Computed values

With r²SCAN, we obtain for Cu2Au6Ga (space group P42/mnm) a states at Fermi level with spin-orbit coupling of 0.30 per eV per atom.

With r²SCAN+rVV10, we obtain for BaSrIrGe (space group R3m) a bulk modulus of 27 GPa.

Calculations on MnPtAu6 (space group C2/m) with r²SCAN yield a nearest neighbours (Au–Au) of 2.85 Å, a nearest neighbours (Mn–Au) of 2.86 Å and a nearest neighbours (Pt–Au) of 2.88 Å.

Calculations on Ba2Co(BO3)2 (space group C2/m) with r²SCAN+U yield an elastic constant (C11) of 83.4 GPa, an elastic constant (C12) of 60.0 GPa, an elastic constant (C13) of 38.0 GPa, an elastic constant (C22) of 215 GPa, an elastic constant (C23) of 63.0 GPa and an elastic constant (C33) of 123 GPa.

With r²SCAN+rVV10, we obtain for C5H4O3 (space group P212121) a hole mass (along a) of 4.0 m_e, a hole mass (along c) of 6.8 m_e and a hole mass (along b) of 7.7 m_e.

With r²SCAN, we obtain for Ti2PtAl (space group Immm) a states at the Fermi level of 0.65 per eV per atom.

Calculations on La3Pt3Bi4 (space group I-43d) with r²SCAN+rVV10 yield an energy of formation of -1.03 eV/atom.

With r²SCAN, we obtain for Ca4AlSi3 (space group Pmm2) a mean Bader basin volume (Ca) of 15.4 Å³, a mean Bader basin volume (Al) of 29.6 Å³ and a mean Bader basin volume (Si) of 35.9 Å³.